- Cu<sub>3</sub>PSe<sub>4</sub> (I-42m): DFT-r2SCAN (remark: without LO-TO splitting) highest optical phonon frequency at Γ 354 1/cm
- CaMgVO<sub>4</sub>F (C2/c): DFT-r2SCAN static relative permittivity 11.7
- SrMg<sub>2</sub>N<sub>2</sub> (P-3m1), positive charge carriers (holes): r2SCAN+SOC thermoelectric power (TEP) at 600 K with doping of 1e+18 per cubic centimetre 785 μV K⁻¹, thermoelectric power (TEP) at 600 K with doping of 1e+19 per cubic centimetre 587 μV K⁻¹, thermoelectric power (TEP) at 600 K with doping of 1e+20 per cubic centimetre 390 μV K⁻¹, thermoelectric power (TEP) at 600 K with doping of 1e+21 per cubic centimetre 204 μV K⁻¹
- SmMgGa (P-62m), electrons: DFT-HSE06 thermoelectric power (TEP) at 300 K with doping of 1e+18 per cubic centimetre -18 μV K⁻¹, thermoelectric power (TEP) at 300 K with doping of 1e+19 per cubic centimetre -18 μV K⁻¹, thermoelectric power (TEP) at 300 K with doping of 1e+20 per cubic centimetre -19 μV K⁻¹, thermoelectric power (TEP) at 300 K with doping of 1e+21 per cubic centimetre -23 μV K⁻¹